Computed values

| Formula | Space group | Case | Method | Result |
|---|---|---|---|---|
| BaLa2Cu6 | P6/mmm | - | r2SCAN meta-GGA | electronic DOS at the Fermi energy 0.57 per eV per atom |
| TaCoB3 | Cmcm | - | r2SCAN meta-GGA | real part of the dielectric constant at a wavelength of 633 nm 2.8; imaginary part of the dielectric function at 633 nm 28 |
| AgPbScF6 | P-31c | - | r²SCAN + spin-orbit coupling | spin-orbit-induced spin splitting in the valence band 0.00 meV; valence-band linear Rashba/Dresselhaus spin-splitting coefficient 0.00 eV Å; SOC-induced conduction-band spin splitting 0.00 meV; k-linear conduction-band spin-splitting coefficient 0.00 eV Å |
| Na4Co7O14 | P-6 | - | r²SCAN+U shifted to the HSE06 gap | calculated offset of the absorption onset above the band gap 0.16 eV; lowest photon energy with direct absorption coefficient α_dir ≥ 10 μm⁻¹ 2.69 eV; direct optical absorption coefficient α at λ = 589 nm 0.00 per μm; limiting efficiency of a 0.5-micrometre-thick solar cell based on the direct absorption spectrum 12.3 % |
| SrLa6In5 | Immm | - | r2SCAN meta-GGA | In 5p orbital occupancy per atom 2.1; In 5p-band center vs. EF (occupied states) -1.33 eV |
| Hg4AsI5 | Cmce | - | r²SCAN+rVV10 | E_hull 0.0 meV/atom; cohesive energy 1.62 eV atom⁻¹; density 6.94 g/cc; ΔHf (incl. SOC) -0.289 eV atom⁻¹ |
| CrFe6Al3 | P21/m | - | r2SCAN meta-GGA | E_f -0.06 eV atom⁻¹ |
| ZrNbPd14 | P4/mmm | - | r2SCAN meta-GGA | bulk resistivity times mean free path along the axis where the product is largest 16.7 ×10⁻¹⁶ Ω m² |
| PuCBr | C2/m | - | r²SCAN+rVV10 | electronic DOS at the Fermi energy 0.15 per eV per atom |
| ScFe5Al7 | Imm2 | - | r2SCAN meta-GGA | average net Bader charge per Sc atom 1.52 e; average net Bader charge per Fe atom -1.60 e; average net Bader charge per Al atom 0.93 e |
| Hf3NbSn2C2 | P3m1 | recoil-free γ-ray resonance absorption by tin-119 | r2SCAN meta-GGA | average isomer shift relative to CaSnO3 or SnO2 1.98 mm/s |
| C11H16N2O2S | P-1 | - | r²SCAN+rVV10 | E_hull 195 meV/atom; cohesive energy 4.57 eV atom⁻¹; density 1.48 g/cc |
| ZrTiAg | P4/nmm | - | r2SCAN meta-GGA | volume per atom 19.2 Å³ per atom |
| Ca8AuSb5 | I-4 | - | r²SCAN+rVV10 shifted to the HSE06 gap | calculated offset of the absorption onset above the band gap 0.27 eV; lowest photon energy with direct absorption coefficient α_dir ≥ 10 μm⁻¹ 1.64 eV; direct optical absorption coefficient α at λ = 589 nm 32 per μm; limiting efficiency of a 0.5-micrometre-thick solar cell based on the direct absorption spectrum 24.8 % |
| Ca2RhAl | R3m | - | r²SCAN+rVV10 | Rh 4d orbital occupancy per atom 8.8; Rh 4d-band center vs. EF (occupied states) -2.51 eV; Al 3p orbital occupancy per atom 2.4; Al 3p-band center vs. EF (occupied states) -2.59 eV |
| Li2C2O4 | P21/c | - | r2SCAN meta-GGA | energy offset between the first and second valence bands 0.00 eV |